Relaxed structures from a DFT study of these cases:
- an N dangling bond (backed by two Ga and one Al) with added F near the interface of Si3N4 on the polar faces of Al0.25Ga0.75N
- an N dangling bond (backed by two Ga and one Al) near the interface of Si3N4 on the polar faces of Al0.25Ga0.75N

They can include metastable forms and reference structures, such as a clean host or a free molecule. Learned potentials proposed many of the starting structures, and made any amorphous part.

A periodic cell (Al20FGa55H20N146Si50), relaxed in r2SCAN:
292
Lattice="11.4786 0 0 -0.4415 11.4701 0 -0.3003 -0.2072 23.7841" pbc="T T T"
H 7.251 10.323 0.013
N 10.185 1.206 0.475
N 0.04 6.641 0.529
N 9.167 4.412 0.675
N 6.979 1.983 0.779
N 3.824 2.712 0.828
N 0.742 3.526 0.834
N 6.081 5.032 0.765
N 10.552 9.691 0.832
N 4.284 11.069 0.76
N 3.092 5.803 0.947
N 8.297 7.375 0.913
N 5.229 8.045 0.907
N 1.619 0.425 0.96
N 2.085 8.904 1.03
N 7.451 10.425 0.998
Ga 8.732 2.5 1.234
Ga 10.134 7.862 1.324
Al 9.229 10.976 1.307
Ga 6.521 0.282 1.415
Ga 3.348 0.893 1.432
Al 0.389 1.691 1.356
Ga 5.678 3.193 1.391
Ga 10.941 4.876 1.391
Ga 7.827 5.575 1.439
Al 4.754 6.271 1.448
Ga 1.766 7.007 1.408
Ga 2.572 4.09 1.453
Ga 6.98 8.633 1.536
Ga 3.926 9.344 1.525
Al 0.785 10.229 1.48
N 8.779 2.519 3.247
N 9.213 10.942 3.228
N 0.345 1.764 3.274
N 10.955 4.852 3.305
N 10.094 7.848 3.289
N 6.513 0.209 3.364
N 3.481 0.957 3.382
N 5.652 3.325 3.352
N 2.567 4.059 3.403
N 7.816 5.551 3.363
N 4.815 6.332 3.371
N 1.726 7.112 3.395
N 6.937 8.615 3.445
N 3.89 9.325 3.442
N 0.841 10.091 3.368
Ga 1.675 0.465 3.936
Ga 10.085 1.247 3.941
Ga 6.988 2.017 3.926
Ga 9.193 4.289 3.946
Al 3.037 5.827 3.934
Ga 10.522 9.653 3.944
Ga 3.895 2.757 3.986
Ga 0.794 3.526 3.966
Al 6.079 5.059 3.97
Ga -0.049 6.612 3.999
Ga 8.323 7.345 3.973
Al 5.211 8.078 4.021
Al 2.125 8.862 4.015
Ga 7.441 10.438 3.965
Ga 4.335 11.154 4.043
N 1.686 0.468 5.902
N 10.088 1.23 5.893
N 6.979 1.959 5.897
N 3.888 2.753 5.928
N 0.766 3.548 5.92
N 9.245 4.302 5.897
N 6.099 5.044 5.855
N 2.992 5.844 5.855
N -0.041 6.561 5.946
N 8.327 7.362 5.909
N 5.185 8.13 5.897
N 2.156 8.855 5.909
N 10.523 9.654 5.89
N 7.412 10.458 5.917
N 4.36 11.133 5.99
Al 6.54 0.216 6.533
Ga 8.752 2.502 6.511
Ga 5.662 3.261 6.532
Ga 2.562 4.051 6.527
Al 10.973 4.803 6.524
Ga 7.866 5.559 6.495
Ga 4.768 6.32 6.522
Al 1.713 7.095 6.497
Ga 10.103 7.875 6.537
Ga 6.97 8.646 6.506
Al 3.887 9.368 6.529
Ga 9.199 10.921 6.546
Ga 3.446 0.969 6.57
Ga 0.374 1.743 6.562
Ga 0.821 10.15 6.554
N 6.531 0.217 8.435
N 10.985 4.791 8.418
N 7.82 5.554 8.43
N 1.72 7.096 8.383
N 6.94 8.627 8.448
N 3.917 9.33 8.416
N 3.416 1.003 8.529
N 0.41 1.702 8.531
N 8.75 2.503 8.452
N 5.624 3.285 8.49
N 2.605 4.006 8.486
N 4.822 6.316 8.478
N 10.1 7.912 8.476
N 0.839 10.193 8.525
N 9.204 10.917 8.495
Ga 9.193 4.313 9.029
Ga -0.045 6.603 9.028
Ga 8.308 7.36 9.016
Al 5.216 8.091 9.031
Ga 10.08 1.237 9.111
Ga 6.974 1.999 9.092
Al 3.893 2.758 9.106
Ga 0.835 3.518 9.136
Al 6.102 5.032 9.051
Ga 3.015 5.814 9.092
Ga 2.148 8.858 9.114
Ga 7.421 10.409 9.086
Ga 4.303 11.135 9.068
Al 1.711 0.455 9.172
Ga 10.552 9.695 9.192
N 9.188 4.313 10.95
N 6.124 5.001 10.943
N -0.022 6.642 10.948
N 8.338 7.38 10.922
N 5.206 8.087 10.915
N 3.898 2.765 11.003
N 2.96 5.841 11.037
N 7.425 10.411 11.045
N 4.257 11.05 11.006
N 1.682 0.455 11.095
N 10.062 1.296 11.053
N 7.034 1.981 11.062
N 0.813 3.494 11.134
N 2.175 8.806 11.079
N 10.553 9.755 11.208
Ga 10.961 4.866 11.526
Ga 6.46 0.168 11.589
Al 8.781 2.579 11.578
Ga 5.665 3.229 11.632
Ga 7.855 5.62 11.582
Ga 4.778 6.273 11.555
Ga 10.093 7.901 11.6
Ga 6.978 8.596 11.562
Al 3.924 9.268 11.607
Ga 3.47 0.969 11.713
Al 0.346 1.706 11.656
Al 1.665 7.071 11.674
Ga 2.599 4.057 11.783
Ga 9.125 11.025 11.759
Ga 0.939 10.117 11.868
H 0.219 1.502 13.232
H 3.712 1.124 13.29
N 6.09 0.01 13.419
N 8.938 2.945 13.383
N 10.788 5.201 13.45
N 6.976 8.283 13.447
N 8.069 5.77 13.496
N 5.003 6.111 13.451
N 1.39 7.152 13.544
N 9.988 7.818 13.491
N 4.055 8.694 13.553
N 5.574 3.143 13.724
N 2.95 4.276 13.654
N 9.02 -0.005 13.798
N 1.573 9.832 13.807
H 6.547 3.394 13.939
H -0.021 4.535 13.87
Si 9.143 4.566 13.933
H 4.257 9.628 13.949
Si 8.392 7.415 14.003
Si 5.486 7.619 14.04
Si -0.218 6.841 14.111
Si 4.552 4.657 14.209
H 0.441 2.65 14.288
Si 2.38 8.343 14.311
Si 5.604 1.344 14.447
H 9.319 10.971 14.351
Si 6.954 11.182 14.48
Si 8.837 1.721 14.562
N 0.548 3.389 14.996
N 7.259 1.384 15.141
Si 2.17 3.896 15.116
Si 0.895 10.608 15.1
N 1.524 0.81 15.369
N 10.668 10.651 15.522
N 9.197 4.318 15.6
N 3.371 2.738 15.701
N 8.462 7.855 15.709
N 4.658 0.465 15.768
N 10.092 1.835 15.763
N 5.687 7.653 15.751
N 6.586 10.175 15.781
N 4.707 4.838 15.94
N -0.389 6.788 15.86
Si 10.612 3.456 16.022
N 2.805 8.046 15.999
Si -0.101 0.809 16.13
Si 3.022 1.179 16.139
H 9.039 5.112 16.207
N 1.947 5.25 16.241
Si 7.034 8.587 16.29
Si 9.804 7.581 16.745
Si 4.369 7.927 16.743
N 1.283 10.025 16.738
Si 4.54 3.346 16.834
Si 5.269 10.864 16.774
H 6.432 2.075 16.911
Si 3.439 5.392 17.05
Si 0.493 5.746 16.995
Si -0.367 10.198 17.142
Si 2.505 9.165 17.439
N 4.244 9.576 17.379
N 11.07 4.205 17.462
N 5.708 2.375 17.57
H 6.811 6.046 17.685
N 2.594 1.354 17.786
N 10.3 8.916 17.783
N -0.147 0.315 17.854
N 9.399 6.432 17.938
N 4.051 6.701 17.945
N 6.867 0.125 18.017
N 3.495 4.001 18.05
N 7.086 8.767 18.002
H 2.035 0.618 18.19
N 0.6 6.738 18.424
H 8.752 2.132 18.479
Si 7.928 5.992 18.642
Si 7.378 10.361 18.725
Si 2.669 2.733 18.793
Si 10.057 3.885 18.901
Si 5.935 1.287 18.996
N 9.639 2.203 18.973
N 8.35 4.427 19.191
Si 10.569 6.513 19.227
N 2.097 8.843 19.166
Si 10.362 0.684 19.271
N 8.98 10.672 19.355
Si 10.108 9.296 19.485
Si 6.501 8.123 19.564
Si 4.272 6.281 19.668
N 4.997 -0.035 19.786
N 1.286 3.028 19.814
Si 1.602 7.258 19.767
N 10.922 4.974 19.928
N 3.791 2.308 19.996
N 5.42 4.906 20.018
N 2.564 5.854 20.113
N 7.491 6.856 20.098
N 4.894 7.928 20.111
N 6.396 2.485 20.225
N 9.878 7.777 20.156
N 6.645 9.756 20.164
N 2.133 0.323 20.347
Si 7.102 4.055 20.289
N -0.026 9.882 20.439
Si 1.718 10.067 20.406
Si 1.121 4.654 20.46
Si 3.773 0.729 20.643
Si 4.888 3.37 20.609
Si 4.794 9.757 20.627
Si 1.123 1.598 20.899
N 10.983 0.938 20.993
H -0.386 10.686 20.97
N 0.67 7.33 21.337
Si 8.687 7.375 21.317
H 0.168 8.218 21.332
N 3.167 9.928 21.452
Si 7.259 10.093 21.767
N 8.366 0.283 22.009
N 7.343 4.327 22.032
N 0.774 4.827 22.179
N 9.545 6.033 22.212
N 8.198 8.743 22.178
H 7.558 0.828 22.335
N 4.065 0.941 22.327
N 4.506 3.649 22.269
N 5.532 10.153 22.25
Si 9.803 1.26 22.363
N 1.66 2.293 22.392
N 10.102 3.039 22.376
H 5.466 6.148 22.393
Si -0.16 6.244 22.478
Si 8.953 4.41 22.682
Si 5.759 4.756 22.792
Si 4.042 10.822 22.787
Si 3.418 2.412 22.887
Si 0.366 3.35 22.891
F 1.73 8.775 23.345
H 10.245 9.473 23.591
H 7.942 7.331 23.686
H 4.949 7.903 23.67

A periodic cell (Al20FGa55H20N146Si50), relaxed in r2SCAN:
292
Lattice="11.4786 0 0 -0.4415 11.4701 0 -0.3003 -0.2072 23.7841" pbc="T T T"
H 7.249 10.323 0.011
N 10.187 1.204 0.48
N 0.033 6.644 0.533
N 9.165 4.411 0.68
N 6.981 1.984 0.781
N 3.827 2.713 0.828
N 0.74 3.521 0.845
N 6.079 5.033 0.764
N 10.555 9.691 0.833
N 4.286 11.067 0.76
N 3.087 5.809 0.935
N 8.297 7.376 0.911
N 5.229 8.046 0.909
N 1.621 0.424 0.966
N 2.091 8.903 1.047
N 7.452 10.424 0.996
Ga 8.735 2.497 1.238
Ga 10.133 7.866 1.328
Al 9.232 10.974 1.305
Ga 6.523 0.281 1.414
Ga 3.352 0.893 1.432
Al 0.389 1.687 1.364
Ga 5.68 3.193 1.392
Ga 2.573 4.092 1.45
Ga 10.941 4.876 1.394
Ga 7.826 5.577 1.44
Al 4.751 6.272 1.447
Ga 1.759 7.006 1.42
Ga 6.981 8.634 1.537
Ga 3.931 9.347 1.536
Al 0.786 10.229 1.485
N 8.781 2.518 3.249
N 9.214 10.941 3.228
N 0.347 1.762 3.28
N 10.956 4.853 3.308
N 10.094 7.848 3.292
N 6.515 0.209 3.364
N 3.484 0.958 3.383
N 5.654 3.325 3.352
N 2.57 4.061 3.4
N 7.816 5.551 3.364
N 4.813 6.332 3.37
N 1.726 7.111 3.4
N 6.938 8.615 3.446
N 0.843 10.09 3.372
N 3.893 9.326 3.45
Ga 1.678 0.464 3.938
Ga 10.086 1.245 3.943
Ga 6.989 2.017 3.926
Ga 9.193 4.289 3.948
Al 3.038 5.827 3.94
Ga 10.523 9.653 3.947
Ga 3.896 2.758 3.986
Ga 0.796 3.526 3.966
Al 6.08 5.059 3.971
Ga -0.051 6.612 4.003
Ga 8.323 7.345 3.974
Al 5.213 8.077 4.024
Al 2.127 8.862 4.019
Ga 7.443 10.438 3.966
Ga 4.338 11.156 4.046
N 1.688 0.468 5.904
N 10.09 1.23 5.895
N 6.981 1.959 5.898
N 3.889 2.753 5.928
N 0.769 3.549 5.921
N 9.246 4.303 5.898
N 6.101 5.045 5.855
N 2.994 5.844 5.858
N -0.04 6.561 5.949
N 8.329 7.363 5.91
N 5.187 8.129 5.899
N 2.157 8.854 5.912
N 10.524 9.654 5.892
N 7.414 10.458 5.918
N 4.363 11.134 5.992
Al 6.542 0.217 6.534
Ga 8.754 2.502 6.512
Ga 5.664 3.261 6.533
Ga 2.563 4.051 6.528
Al 10.975 4.803 6.525
Ga 7.867 5.559 6.496
Ga 4.771 6.319 6.524
Al 1.715 7.096 6.499
Ga 10.104 7.876 6.539
Ga 6.972 8.646 6.507
Al 3.889 9.368 6.53
Ga 9.201 10.921 6.547
Ga 3.448 0.969 6.572
Ga 0.376 1.744 6.563
Ga 0.823 10.15 6.556
N 6.533 0.218 8.435
N 10.987 4.791 8.419
N 7.822 5.555 8.43
N 1.722 7.096 8.385
N 6.942 8.628 8.448
N 3.919 9.331 8.416
N 3.418 1.004 8.53
N 0.412 1.702 8.531
N 8.753 2.504 8.452
N 5.627 3.285 8.489
N 2.607 4.006 8.486
N 4.824 6.316 8.479
N 10.102 7.912 8.477
N 0.842 10.194 8.526
N 9.207 10.917 8.496
Ga 9.195 4.313 9.029
Ga -0.043 6.603 9.029
Ga 8.31 7.36 9.016
Al 5.219 8.092 9.031
Ga 10.082 1.238 9.112
Ga 6.977 2 9.093
Al 3.896 2.758 9.106
Ga 0.837 3.518 9.136
Al 6.104 5.033 9.052
Ga 3.017 5.815 9.092
Ga 2.15 8.859 9.115
Ga 7.424 10.41 9.087
Ga 4.306 11.136 9.068
Al 1.714 0.456 9.173
Ga 10.554 9.696 9.193
N 9.191 4.314 10.95
N 6.127 5.001 10.943
N -0.019 6.642 10.948
N 8.341 7.381 10.922
N 5.209 8.088 10.915
N 3.901 2.765 11.003
N 2.963 5.841 11.037
N 7.428 10.412 11.045
N 4.26 11.051 11.006
N 1.684 0.456 11.096
N 10.066 1.297 11.054
N 7.037 1.982 11.062
N 0.816 3.495 11.133
N 2.178 8.807 11.079
N 10.555 9.757 11.208
Ga 10.964 4.867 11.526
Ga 6.462 0.169 11.589
Al 8.784 2.58 11.578
Ga 5.668 3.23 11.632
Ga 7.858 5.621 11.583
Ga 4.781 6.273 11.555
Ga 10.097 7.901 11.599
Ga 6.982 8.597 11.56
Al 3.927 9.269 11.606
Ga 3.473 0.97 11.713
Al 0.348 1.707 11.656
Al 1.668 7.071 11.674
Ga 2.602 4.058 11.783
Ga 9.128 11.027 11.759
Ga 0.942 10.117 11.869
H 0.221 1.507 13.232
H 3.719 1.126 13.29
N 6.091 0.009 13.418
N 8.941 2.946 13.382
N 10.792 5.2 13.449
N 5.006 6.112 13.45
N 6.981 8.283 13.444
N 8.073 5.771 13.496
N 1.394 7.152 13.543
N 9.993 7.818 13.49
N 4.059 8.696 13.55
N 5.576 3.143 13.721
N 2.954 4.275 13.653
N 9.023 -0.003 13.796
N 1.572 9.834 13.807
H 6.549 3.393 13.938
H -0.018 4.533 13.869
Si 9.146 4.566 13.933
H 4.262 9.63 13.946
Si 8.396 7.417 14.002
Si 5.49 7.621 14.037
Si -0.214 6.84 14.109
Si 4.556 4.657 14.207
H 0.443 2.649 14.29
Si 2.383 8.347 14.309
Si 5.602 1.344 14.446
H 9.321 10.972 14.351
Si 6.957 11.185 14.477
Si 8.838 1.722 14.561
N 0.55 3.39 14.997
N 7.26 1.386 15.138
Si 2.174 3.894 15.114
Si 0.891 10.608 15.1
N 1.52 0.81 15.37
N 10.666 10.645 15.528
N 9.201 4.318 15.6
N 3.372 2.736 15.702
N 5.695 7.657 15.746
N 8.469 7.859 15.706
N 4.66 0.467 15.769
N 10.092 1.834 15.763
N 6.593 10.178 15.779
N 4.713 4.833 15.936
N -0.385 6.783 15.858
Si 10.614 3.453 16.023
N 2.811 8.052 15.995
Si -0.105 0.804 16.134
Si 3.018 1.178 16.143
H 9.043 5.111 16.208
N 1.954 5.25 16.238
Si 7.041 8.591 16.287
Si 9.809 7.584 16.742
Si 4.376 7.932 16.736
N 1.286 10.028 16.734
Si 4.543 3.343 16.834
Si 5.279 10.869 16.773
H 6.437 2.076 16.913
Si 3.448 5.393 17.045
Si 0.497 5.737 16.986
Si -0.364 10.194 17.151
Si 2.517 9.178 17.43
N 4.254 9.58 17.372
N 11.073 4.2 17.465
N 5.711 2.374 17.572
H 6.808 6.04 17.693
N 2.587 1.363 17.79
N 10.308 8.905 17.793
N -0.147 0.314 17.853
N 9.396 6.43 17.931
N 4.066 6.703 17.933
N 6.877 0.127 18.018
N 3.5 4.006 18.049
N 7.094 8.771 17.997
H 2.038 0.624 18.203
N 0.595 6.727 18.418
H 8.77 2.121 18.468
Si 7.93 5.986 18.643
Si 7.391 10.362 18.725
Si 2.671 2.742 18.799
Si 10.069 3.871 18.911
Si 5.939 1.284 18.997
N 9.647 2.191 18.981
N 2.107 8.85 19.147
N 8.361 4.424 19.196
Si 10.562 6.491 19.209
Si 10.371 0.668 19.279
N 8.991 10.653 19.362
Si 10.139 9.275 19.507
Si 6.516 8.13 19.56
Si 4.293 6.284 19.653
Si 1.601 7.271 19.719
N 5 -0.04 19.785
N 1.3 3.045 19.833
N 10.928 4.97 19.934
N 3.804 2.306 19.988
N 5.439 4.905 20.015
N 2.595 5.877 20.096
N 7.525 6.877 20.089
N 4.91 7.926 20.104
N 6.405 2.48 20.227
N 9.97 7.741 20.198
N 6.649 9.761 20.161
Si 7.113 4.046 20.29
N 2.141 0.32 20.36
N -0.021 9.914 20.4
Si 1.705 10.051 20.415
Si 1.126 4.679 20.487
Si 3.777 0.729 20.64
Si 4.896 3.371 20.605
Si 4.8 9.755 20.623
Si 1.131 1.6 20.905
H -0.382 10.705 20.942
N 10.988 0.944 21
Si 8.715 7.38 21.313
N 0.814 7.277 21.395
N 3.172 9.909 21.453
Si 7.268 10.093 21.762
H 1.698 7.125 21.897
N 8.369 0.282 22.01
N 7.343 4.323 22.035
N 0.752 4.823 22.206
N 9.534 6.026 22.213
N 8.217 8.749 22.165
N 5.538 10.147 22.249
H 7.56 0.83 22.327
N 4.074 0.937 22.326
N 4.507 3.649 22.264
Si 9.805 1.256 22.365
N 1.664 2.291 22.402
N 10.097 3.033 22.384
H 5.467 6.146 22.391
Si -0.2 6.254 22.477
Si 8.95 4.399 22.688
Si 5.76 4.754 22.791
Si 4.046 10.815 22.785
Si 3.422 2.408 22.887
Si 0.362 3.339 22.903
F 1.763 8.785 23.361
H 10.262 9.466 23.591
H 7.944 7.329 23.684
H 4.952 7.912 23.673

A periodic cell (Al20FGa55H20N146Si50), relaxed in HSE06:
292
Lattice="11.4786 0 0 -0.4415 11.4701 0 -0.3003 -0.2072 23.7841" pbc="T T T"
H 7.28 10.319 0.017
N 10.191 1.206 0.476
N 0.041 6.639 0.526
N 9.169 4.412 0.675
N 6.984 1.982 0.802
N 3.827 2.712 0.828
N 0.747 3.526 0.834
N 6.084 5.031 0.764
N 10.555 9.691 0.844
N 4.29 11.065 0.757
N 8.303 7.376 0.918
N 5.234 8.044 0.918
N 1.623 0.423 0.977
N 3.094 5.803 0.97
N 2.09 8.905 1.013
N 7.459 10.422 1.004
Ga 8.738 2.501 1.239
Ga 10.138 7.862 1.332
Al 9.236 10.977 1.319
Ga 6.527 0.277 1.417
Ga 3.357 0.893 1.433
Al 0.394 1.69 1.361
Ga 5.68 3.195 1.394
Ga 10.945 4.875 1.388
Ga 7.829 5.576 1.439
Ga 1.766 7.009 1.413
Ga 2.576 4.087 1.457
Al 4.758 6.268 1.458
Ga 6.985 8.631 1.544
Ga 3.928 9.342 1.53
Al 0.791 10.228 1.493
N 9.217 10.941 3.238
N 0.349 1.764 3.279
N 8.786 2.518 3.251
N 10.959 4.852 3.304
N 10.098 7.845 3.296
N 6.517 0.206 3.368
N 3.489 0.956 3.384
N 5.656 3.324 3.355
N 2.57 4.055 3.406
N 7.821 5.55 3.364
N 4.821 6.331 3.379
N 1.727 7.112 3.397
N 3.894 9.325 3.446
N 0.847 10.088 3.376
N 6.942 8.615 3.452
Ga 1.682 0.464 3.934
Ga 10.09 1.246 3.945
Ga 6.992 2.015 3.925
Ga 9.197 4.289 3.949
Al 3.04 5.826 3.932
Ga 10.528 9.65 3.95
Ga 3.9 2.757 3.99
Ga 0.796 3.527 3.968
Al 6.085 5.057 3.975
Ga -0.046 6.609 4.003
Ga 8.325 7.343 3.978
Al 5.214 8.077 4.026
Al 2.132 8.857 4.021
Ga 7.443 10.438 3.971
Ga 4.34 11.152 4.047
N 1.69 0.466 5.902
N 10.092 1.228 5.897
N 6.983 1.958 5.899
N 3.891 2.751 5.931
N 0.77 3.547 5.922
N 9.248 4.301 5.899
N 6.104 5.043 5.86
N 2.996 5.842 5.856
N -0.038 6.559 5.95
N 8.331 7.361 5.914
N 5.189 8.128 5.902
N 2.16 8.853 5.914
N 10.526 9.652 5.895
N 7.416 10.456 5.923
N 4.364 11.132 5.994
Al 6.544 0.215 6.536
Ga 8.756 2.5 6.513
Ga 5.665 3.259 6.534
Ga 2.565 4.05 6.527
Al 10.977 4.801 6.528
Ga 7.87 5.558 6.498
Ga 4.771 6.318 6.521
Al 1.718 7.092 6.498
Ga 10.106 7.873 6.542
Ga 6.973 8.645 6.509
Al 3.892 9.365 6.531
Ga 9.203 10.919 6.55
Ga 3.45 0.967 6.572
Ga 0.379 1.741 6.562
Ga 0.825 10.15 6.555
N 6.535 0.216 8.438
N 10.988 4.788 8.421
N 7.824 5.552 8.433
N 1.723 7.093 8.385
N 3.921 9.328 8.418
N 3.421 1 8.531
N 0.413 1.7 8.53
N 8.754 2.501 8.454
N 5.628 3.283 8.491
N 2.608 4.006 8.485
N 4.824 6.313 8.478
N 10.102 7.909 8.48
N 6.943 8.626 8.451
N 0.842 10.19 8.524
N 9.207 10.914 8.498
Ga 9.195 4.309 9.03
Ga -0.042 6.601 9.028
Ga 8.31 7.357 9.019
Al 5.221 8.088 9.032
Ga 10.084 1.235 9.111
Ga 6.978 1.999 9.093
Al 3.895 2.757 9.107
Ga 0.84 3.514 9.134
Al 6.104 5.031 9.053
Ga 3.019 5.813 9.093
Ga 2.151 8.856 9.112
Ga 7.423 10.408 9.089
Ga 4.308 11.133 9.069
Al 1.714 0.453 9.171
Ga 10.556 9.693 9.194
N 6.126 4.997 10.945
N -0.02 6.639 10.95
N 8.34 7.378 10.925
N 5.21 8.082 10.918
N 3.901 2.763 11.004
N 9.193 4.311 10.952
N 2.962 5.84 11.038
N 4.263 11.045 11.007
N 1.684 0.45 11.091
N 10.065 1.293 11.052
N 7.036 1.979 11.062
N 0.818 3.495 11.129
N 2.176 8.804 11.077
N 7.428 10.409 11.05
N 10.554 9.753 11.211
Ga 10.966 4.862 11.526
Ga 6.463 0.166 11.594
Al 0.351 1.706 11.647
Al 8.784 2.577 11.576
Ga 5.667 3.226 11.631
Ga 7.858 5.617 11.583
Ga 4.78 6.269 11.558
Ga 10.095 7.897 11.602
Ga 6.981 8.592 11.566
Al 3.924 9.262 11.602
Ga 3.473 0.964 11.707
Al 1.666 7.07 11.675
Ga 2.603 4.056 11.783
Ga 9.129 11.025 11.757
Ga 0.941 10.115 11.866
H 0.233 1.502 13.225
H 3.703 1.118 13.288
N 6.096 0.025 13.426
N 8.943 2.943 13.381
N 10.795 5.195 13.451
N 8.076 5.763 13.495
N 5.009 6.1 13.454
N 1.386 7.155 13.545
N 9.985 7.808 13.492
N 6.976 8.271 13.45
N 4.054 8.684 13.552
N 5.572 3.137 13.732
N 2.949 4.277 13.657
N 9.022 0.002 13.805
N 1.573 9.831 13.809
H 6.542 3.392 13.945
H -0.019 4.531 13.875
Si 9.152 4.562 13.928
H 4.26 9.616 13.944
Si 8.391 7.405 14.006
Si 5.485 7.61 14.04
Si -0.22 6.836 14.111
Si 4.549 4.65 14.215
H 0.453 2.647 14.302
Si 2.379 8.345 14.31
H 9.32 10.981 14.358
Si 5.614 1.354 14.457
Si 6.957 11.193 14.486
Si 8.845 1.724 14.565
N 0.556 3.388 15.005
N 7.267 1.389 15.149
Si 2.175 3.904 15.124
Si 0.902 10.609 15.103
N 1.533 0.809 15.376
N 10.678 10.656 15.523
N 9.203 4.312 15.594
N 3.374 2.745 15.704
N 8.461 7.851 15.711
N 4.665 0.478 15.77
N 10.104 1.837 15.762
N 5.687 7.654 15.75
N 6.588 10.178 15.782
N 4.699 4.839 15.945
N -0.393 6.783 15.859
Si 10.618 3.457 16.021
N 2.808 8.048 15.999
Si -0.09 0.811 16.131
Si 3.029 1.185 16.142
H 9.041 5.101 16.203
N 1.943 5.251 16.251
Si 7.034 8.589 16.285
Si 9.804 7.579 16.745
Si 4.372 7.931 16.742
N 1.286 10.026 16.738
Si 4.536 3.349 16.839
Si 5.273 10.87 16.774
H 6.422 2.067 16.914
Si 0.484 5.746 16.997
Si 3.435 5.395 17.054
Si -0.364 10.201 17.141
Si 2.509 9.163 17.434
N 4.243 9.579 17.37
N 11.065 4.212 17.462
N 5.7 2.371 17.571
H 6.813 6.056 17.693
N 2.596 1.363 17.786
N 10.301 8.916 17.778
N -0.142 0.316 17.853
N 9.405 6.431 17.942
N 4.05 6.706 17.945
N 6.858 0.128 18.019
N 7.085 8.772 18
N 3.499 4.007 18.058
H 2.041 0.626 18.19
N 0.599 6.741 18.423
H 8.75 2.142 18.512
Si 7.933 5.997 18.647
Si 7.374 10.365 18.72
Si 2.677 2.734 18.799
Si 10.06 3.894 18.901
Si 5.922 1.294 18.997
N 9.652 2.211 18.973
N 8.354 4.434 19.197
Si 10.572 6.519 19.232
N 2.103 8.843 19.161
Si 10.368 0.688 19.27
N 8.98 10.678 19.346
Si 10.107 9.302 19.475
Si 6.503 8.127 19.561
Si 4.273 6.286 19.666
N 5.001 -0.035 19.788
N 1.296 3.036 19.819
Si 1.602 7.259 19.76
N 10.929 4.978 19.929
N 3.802 2.301 19.995
N 5.42 4.912 20.03
N 2.565 5.86 20.111
N 7.491 6.859 20.099
N 4.897 7.934 20.106
N 6.398 2.496 20.219
N 9.875 7.785 20.155
N 6.648 9.758 20.161
N 2.135 0.326 20.342
Si 7.1 4.068 20.291
N -0.021 9.888 20.421
Si 1.722 10.069 20.394
Si 1.125 4.663 20.461
Si 3.774 0.721 20.648
Si 4.892 3.369 20.611
Si 4.799 9.764 20.622
Si 1.129 1.604 20.898
N 10.989 0.938 20.995
H -0.379 10.689 20.952
N 0.661 7.326 21.324
Si 8.685 7.378 21.314
H 0.151 8.207 21.305
N 3.172 9.942 21.442
Si 7.263 10.091 21.763
N 8.377 0.276 22.017
N 7.344 4.331 22.033
N 0.775 4.828 22.179
N 9.544 6.033 22.209
N 8.191 8.739 22.179
N 5.535 10.155 22.242
H 7.569 0.826 22.322
N 4.064 0.939 22.33
N 4.51 3.644 22.27
Si 9.812 1.257 22.369
N 1.663 2.295 22.393
N 10.105 3.036 22.382
H 5.457 6.145 22.396
Si -0.166 6.24 22.472
Si 8.955 4.41 22.683
Si 5.759 4.754 22.79
Si 4.048 10.823 22.783
Si 3.42 2.411 22.887
Si 0.366 3.349 22.891
F 1.75 8.771 23.36
H 10.249 9.478 23.606
H 7.951 7.338 23.693
H 4.954 7.894 23.684
